{"formula": "alpha-Al₂O₃", "sg": "R3̄c, #167", "case": "N–Ge complex (N_O–Ge_Al), charge -1, spin 1/2, about C1 symmetry, nucleus: Al with 6 O at 1.82 to 1.99 Å, 3.59 Å from the atom with the most spin", "xc": "HSE06 hybrid DFT", "remark": "this charge is never the stable one; the isotropic part lacks core polarization", "principal ²⁷Al hyperfine value (smallest in size) [MHz]": 7.79, "principal ²⁷Al hyperfine value (middle in size) [MHz]": 8.20, "principal ²⁷Al hyperfine value (largest in size) [MHz]": 10.0}
{"formula": "IrO₂", "sg": "P4₂/mnm, #136", "case": "P diffusing interstitially, in the fastest direction, along [001]", "xc": "r²SCAN + harmonic transition-state theory", "remark": "not checked against measurements; one saddle of the network is mostly a move of host atoms, with an assumed prefactor; most of the impurity would be trapped at vacancies, so a measured diffusivity would be lower; reaching this path from the most stable site may cost more", "log10 of the diffusivity in m²/s (100 °C)": -39.1, "log10 of the diffusivity in m²/s (400 °C)": -24.5, "log10 of the diffusivity in m²/s (800 °C)": -17.7, "activation energy of diffusion (Arrhenius slope at 400 °C) [eV]": 2.42, "log10 of the diffusion prefactor D0 in m²/s (400 °C)": -6.4}
{"formula": "a-In–Ga–Zn–O with cation ratio In:Ga:Zn = 2:1:2", "case": "Zn atom (bonded to 3 O; to 4 O without the defect; 1.68 Å from the defect) at an O vacancy with one H 3.5 Å away (charge -1; as H on metal; the missing O was bonded to 1 In, 1 Ga and 1 Zn; the metals nearest to the vacant site are Zn at 1.7 Å, In at 1.9 Å, In at 2.4 Å, Zn at 3.3 Å and In at 3.4 Å)", "xc": "r2SCAN meta-GGA", "remark": "not checked against measurements; a learned potential made the glass; it may ionize in a larger cell; metals trap two of the electrons, and in HSE06 such forms are almost never as stable as charge +1; without the cell's charged background, about 0.2 eV higher per unit of positive charge; with the core hole its sign may differ", "initial-state Zn 1s binding-energy shift (relative to its element's mean in the defect-free film) [eV]": 0.32, "initial-state Zn 1s binding-energy shift (relative to the same atom without the defect) [eV]": 0.43}
{"formula": "fluorinated monoclinic HfO2(001), with 7.6 bridging F per nm²", "case": "Hf atom (bonded to 3 N and 5 C, and to O and F of the surface) of intact adsorbed HfCp(NMe2)3, coverage 0.95 per nm²", "xc": "HSE06 ΔSCF on r²SCAN+rVV10 geometries", "remark": "its lab check passed, but had no case like this; one of several forms of this termination; the surface is metastable, as it has a lower form; its calibration, in a metal, may not carry over; less sure for a transition metal in a compound", "core-level Hf 4f7/2 binding energy (from the vacuum level of the adsorbate-free surface, calibrated to one measured line) [eV]": 22.06}
{"formula": "diamond (C)", "case": "Sn–Mg complex (Sn_C–Mg_C), in its lowest form at each charge", "xc": "DD-r²SCAN", "transition level above valence band (+1/0) [eV]": 0.89, "pressure coefficient of the transition level's height above the valence band (+1/0) [meV/GPa]": 2, "pressure coefficient of the transition level's depth below the conduction band (+1/0) [meV/GPa]": 4}
{"formula": "MoCl₅ adsorbed on Cl-terminated Si(111), with one Cl on each top Si atom", "case": "coverage 0.87 per nm², intact", "xc": "r²SCAN+rVV10", "remark": "the gap nearly closes, so it's sensitive to the cell and method", "shortest nonbonded distance from adsorbate Cl to surface Cl [Å]": 3.56, "largest change in Mo-Cl bond length on adsorption [Å]": -0.016}
{"formula": "a-In-Zn-O (cation ratio In:Zn = 1:3)", "case": "In atom (bonded to 5 O; 2.45 Å from the defect) at interstitial H (charge -1; as a hydroxyl; nearest metals In at 2.4 Å, In at 2.5 Å, Zn at 2.6 Å, Zn at 2.8 Å and In at 3.0 Å)", "xc": "r2SCAN meta-GGA", "remark": "such values missed their lab check, which had only other elements; a learned potential made the glass; it may ionize in a larger cell; metals trap two of the electrons, and in HSE06 such forms are almost never as stable as charge +1", "quadrupole coupling C_Q of ¹¹⁵In [MHz]": -165, "field-gradient asymmetry η": 0.86}
{"formula": "hydroxylated anatase TiO₂(001), with 4.7 terminal OH per nm²", "case": "etch step *Ti + *OH + HCl(g) → *Ti-Cl + H2O(g) (HCl turning OH into H2O), 1.28 nm² cell", "xc": "rev-vdW-DF2//r²SCAN+rVV10", "remark": "not checked against measurements", "activation barrier (from the adsorbed state) [eV]": 0.50, "transition-state energy (relative to the separated reactants) [eV]": 0.00, "reverse barrier (from the adsorbed products) [eV]": 0.36}
{"formula": "B1 MgO", "case": "Ti–F complex (Ti_Mg–F_O), charge 0, spin 3/2, about Cs symmetry, nucleus: F with 3 Mg at 2.00 to 2.04 Å and 1 Ti at 2.28 Å, part of the defect, 2.28 Å from the atom with the most spin", "xc": "PBEsol on HSE06 geometries", "remark": "in a test radical the isotropic part was over 25% off the all-electron value", "isotropic ¹⁹F hyperfine coupling a [MHz]": 210, "axial ¹⁹F hyperfine coupling b (A∥ = a + 2b) [MHz]": -11.8}
{"formula": "cubic Y2O3", "sg": "Ia-3", "case": "F on O's site next to a vacancy of O, charge 0, spin 1/2, about C1 symmetry, nucleus: O with 4 Y at 2.21 to 2.29 Å, 4.4 Å from the atom with the most spin", "xc": "PBEsol on HSE06 geometries", "remark": "the sign means little, as η is near 1", "quadrupole coupling eQVzz/h of ¹⁷O [MHz]": 1.06}
{"formula": "a shorted capacitor of polar (Pca21) Hf0.5Zr0.5O2 (001) between Si-ended CoSi2(001) electrodes", "case": "8 cation planes thick, ordered alloy, fluorite-type CoSi2 strained to fit the film, abrupt single-domain model, polarization counted from cubic fluorite, with 1/2 O removed for each outermost cation at its top interface, polarized toward the top interface, planes counted from the interface that the polarization points away from", "xc": "r²SCAN+rVV10", "remark": "not checked against measurements; the electrode is strained by up to 5.1%", "density of states at the Fermi level in cation plane 7 [per eV per cation]": 0.014, "density of states at the Fermi level in cation plane 8 [per eV per cation]": 0.16}
{"formula": "the aqueous cleavage of the Sn-O bond of Sn(OH)3-OIn(OH)2(H2O) (a cluster model of an oxide of In, Ga, Zn or Sn, such as IGZO or ITO) by H3PO4", "case": "3 further explicit waters, etchant at 1 mol/L, a path on which the metal first binds the new group", "xc": "LC-ωPBE-D3(BJ)/SMD//B3LYP-D4", "remark": "this method missed its lab check; includes the metal's uptake of water; the metal may hold too few waters; forms with a further bridge, which can be much lower, were left out", "Gibbs energy of the first transition state relative to the separated reactants (Sn-O forms, 25 °C) [kJ/mol]": -82.3, "Gibbs energy of the first intermediate relative to the separated reactants (with the bond whole and a new group other than water on the metal, 25 °C) [kJ/mol]": -139.8, "Gibbs energy of the second intermediate relative to the separated reactants (with the bond whole and a new group other than water on the metal, 25 °C) [kJ/mol]": -102.2, "Gibbs energy of the third transition state relative to the separated reactants (Sn-O breaks, 25 °C) [kJ/mol]": -87.6}
{"formula": "a-In-Ga-O (cation ratio In:Ga = 1:5)", "case": "O atom (bonded to 3 Ga; 2.70 Å from the defect) at an O vacancy holding two H (charge +2; as one H on metal and a hydroxyl; the missing O was bonded to 1 In and 2 Ga; nearest metals Ga at 1.8 Å, Ga at 1.9 Å, In at 2.5 Å, Ga at 3.2 Å and Ga at 3.6 Å)", "xc": "r2SCAN meta-GGA", "remark": "such values missed their lab check; a learned potential made the glass", "quadrupole coupling C_Q of ¹⁷O [MHz]": 5.85, "field-gradient asymmetry η": 0.28}
{"formula": "cubic ordered In0.25Al0.75As", "sg": "P-43m", "case": "Bi incorporated on the Al sublattice, ordered structure, atoms exchanged with the bulk elements", "xc": "rev-vdW-DF2 with HSE06 band edges", "remark": "not checked against measurements", "formation energy with Fermi level in mid gap [eV]": 2.48, "most stable charge with Fermi level in mid gap [e]": 0.00}
{"formula": "pristine (001) facet of C54-type TiSi₂", "case": "C atom (bonded to 3 H and C; one of 6 alike) of intact adsorbed SiH2(NHtBu)2, coverage 0.64 per nm²", "xc": "RPBE ΔSCF on r²SCAN+rVV10 geometries", "remark": "not checked against measurements; the thin slab distorts; the surface is metastable, as it has a lower form; at best metastable, as a reacted form is lower; the hole is probably overscreened in this small cell", "core-level C 1s binding-energy shift (relative to C bonded to 3 H and C in gaseous SiH2(NHtBu)2, after adding the adsorbate-free surface's work function) [eV]": -1.02}
{"formula": "Pt(111) surface, no adsorbates or surface termination groups", "case": "reaction NMe2* → NMe* + CH3* (ligand's decomposition on a metal; following HNMe2 → NMe2* + H), 1.07 nm² cell", "xc": "RPBE//r²SCAN+rVV10", "remark": "not checked against measurements; its electronic state is in doubt", "activation barrier (from the start of the path) [eV]": 1.77, "reverse barrier [eV]": 1.79}
{"formula": "a-Ga-Zn-O (cation ratio Ga:Zn = 1:1)", "case": "Ga atom (bonded to 4 O; 3.66 Å from the defect) at interstitial H (charge -1; as a hydroxyl; nearest metals Ga at 2.5 Å, Zn at 2.6 Å, Zn at 2.7 Å, Ga at 2.7 Å and Ga at 3.6 Å)", "xc": "LAK on r²SCAN geometries", "remark": "such values missed their lab check; a learned potential made the glass; metals trap two of the electrons; includes a lasting rearrangement of the glass", "quadrupole coupling C_Q of ⁷¹Ga [MHz]": 26.3}
{"formula": "a-In-Ga-O (cation ratio In:Ga = 1:2)", "case": "H atom (of a hydroxyl; nearest O at 0.994 and 1.68 Å; its O has Ga at 1.86 Å (which has 4 O), Ga at 1.88 Å (5 O)) at interstitial H (charge +1; as a hydroxyl; nearest metals Ga at 2.5 Å, Ga at 2.6 Å, Ga at 2.8 Å, Ga at 2.9 Å and In at 3.1 Å)", "xc": "LAK on r²SCAN geometries", "remark": "such values missed their lab check, which had only other elements; a learned potential made the glass; includes a lasting rearrangement of the glass", "quadrupole coupling C_Q of ²H [MHz]": 0.203, "field-gradient asymmetry η": 0.08}
{"formula": "elimination of one N(CH₃)₂ ligand from surface-bound Al(N(CH₃)₂)2(ethylcyclopentadienyl), leaving Al(N(CH₃)₂)(ethylcyclopentadienyl)* and N(CH₃)₂* on the Al-terminated (101̄1) face of Ni₂Al₃", "xc": "rev-vdW-DF2", "remark": "this method missed its lab check; an adsorbate's ring lies on the surface, and has nearly left its metal; the barrier may be far too high, as the path may not begin at the reactant's lowest pose", "activation barrier from the adsorbed reactant [eV]": 0.85}
{"formula": "(100) LiF surface", "case": "ligand transfer F* + BCl3 → Cl* + BFCl2, which hands Cl to a top Li atom (originally bonded to 5 F), 1.18 nm² cell", "xc": "r²SCAN+rVV10", "remark": "this method missed its lab check on barriers; a lower path may exist; a more strongly bound state lies off this path; the saddle may be that of another motion", "overall barrier (largest rise from any state to a later one, desorption included) [eV]": 0.54}
{"formula": "single Co impurity atom in glassy SiOₓ with x = 1.5", "case": "charge +2, Fermi level at mid-gap, mean over cells' lowest sites", "xc": "r2SCAN meta-GGA", "remark": "not checked against measurements; the glass is a bond-switching model", "solution energy (against bulk Co) [eV]": 5.01, "solution energy (against a free Co atom) [eV]": 0.39}
{"formula": "the reaction AlH(CH3)2* → AlH(CH3)* + CH3* on Al/Rh-terminated RhAl(110) precovered with 15.8 Al per nm²", "case": "1.01 nm² cell", "xc": "rev-vdW-DF2", "remark": "this method missed its lab check on clean surfaces' barriers; the surface itself rearranges", "activation barrier from the adsorbed reactant [eV]": 0.02, "energy of the transition state relative to the gas-phase reactant [eV]": -1.47}
{"formula": "(112̄0) 4H-SiC with a nitrided SiO₂ dielectric", "case": "C atom (bonded to 1 C at 1.65 Å and 3 Si at 1.91 to 1.95 Å; bonded to the added C; 5.5 Å into the 4H-SiC from the interface) at C on Si's site (charge 0; 6.8 Å into the 4H-SiC from the interface) in a stack", "xc": "r²SCAN ΔSCF on HSE06 geometries", "remark": "atoms' shifts narrowly missed their lab check; one small model of the interface", "core-level C 1s binding-energy shift (relative to the mean line inside the 4H-SiC without the defect) [eV]": 0.64}
{"formula": "ZnF₂(110) with one added ZnF₂ unit", "case": "ligand transfer F* + HCl → Cl* + HF, which hands Cl to the added Zn atom (originally bonded to 5 F), 1.65 nm² cell", "xc": "ωB97M-V//r²SCAN+rVV10", "remark": "not checked against measurements", "energy of the most strongly bound state found (relative to the separated reactants) [eV]": -1.11}